## PtIr6 in Immm, orthorhombic, Co on the Pt site, 25% Co doping
DFT (PBEsol) results
remark: doubtful
M_tot per cell: 1.52 μ_B

## ordered ZnS0.5Se0.5 in R3m, rhombohedral, Bi on the S site (site 2 of 2), substitution level 1/8
DFT (r2SCAN) results
remark: doubtful: the moment doesn't fit the electron count, so bands are partly filled on this k-mesh
M_tot per cell: 0.778 μ_B
maximum atom-resolved spin moment: 0.243 μ_B

## alpha-Si3N4 in P31c, trigonal, Se on the N site (site 1 of 4), substitution level 1/16
PBE+D3(BJ) results
M_tot per cell: 1 μ_B
maximum atom-resolved spin moment: 0.196 μ_B

## ordered Hf0.75Zr0.25Se2 in P-3m1, trigonal, neutral vacancy on the Hf sublattice (site 1 of 2), 36 atoms per supercell
DFT (PBE) results
remark: doubtful: the moment doesn't fit the electron count, so bands are partly filled on this k-mesh
M_tot per cell: 2.123 μ_B
maximum atom-resolved spin moment: 0.369 μ_B